Calculated properties

Task: estimate the RPBE result for LiAg3In in No. 166 (slab: large) (remark: −3.43 eV on another face).
Answer: adsorption energy of OH less that of OOH by RPBE -3.916 eV